- N on Si's site with added H near the interface of nitrided SiO2 on Si(001), 4.2 Å into the Si from interface 1: r2SCAN (remark: one site in one model; shallow levels aren't counted) charge state stable for all Fermi levels in the Si band gap 0.00 e